Simulation summary

## alpha-quartz SiO2 (P3221), H in an interstitial position complexed with a B substitutional on Si, charge -1, spin 1/2, about C1 symmetry, nucleus: O with 1 B at 1.47 Å and 1 Si at 1.58 Å, 2.21 Å from the atom with the most spin
HSE06 results
remark: this charge is never the stable one
smallest-magnitude principal value of the ¹⁷O hyperfine tensor: -13.0 MHz
principal component of A(¹⁷O) with the second-largest magnitude: -13.1 MHz
largest-magnitude principal value of the ¹⁷O hyperfine tensor: -34.4 MHz
core-polarization contribution to the ¹⁷O isotropic hyperfine coupling constant: 5.32 MHz

## tetragonal GeO2, missing Ge atom, charge 0, spin 1, about Cs symmetry, nucleus: O with 3 Ge at 1.83 to 1.90 Å, 4.49 Å from the atom with the most spin, mean of 2 alike
HSE06 results
remark: a lower, rearranged state exists; the state is in doubt; the ground state is unsure
smallest-magnitude principal value of the ¹⁷O hyperfine tensor: -1.65 MHz
principal component of A(¹⁷O) with the second-largest magnitude: -1.69 MHz
largest-magnitude principal value of the ¹⁷O hyperfine tensor: -3.95 MHz
core-polarization contribution to the ¹⁷O isotropic hyperfine coupling constant: 0.51 MHz